First-principles data

Formula & System & Functional & Remark & Kinetic energy of the scattered Ar [eV] & Final-to-initial energy ratio of scattered Ar [%] \\
\hline
hydroxylated m-HfO$_2$ ($\bar{1}$11) bearing 2.3 on-top and 2.3 bridge-bonded OH/nm², after replacement of OH by F at 4.6/nm² & one impact of a neutral 25 eV Ar atom, incident along the normal, aimed at a point 0.1 Å from the highest Hf atom, on a line that passes 1.88 Å from F 0.6 Å above the top and 0.10 Å from Hf 0.4 Å below the top, slab at 0 K & r2SCAN molecular dynamics & not checked against measurements; the total energy wasn't well conserved; one trajectory, not a mean & 11.03 & 44.1 \\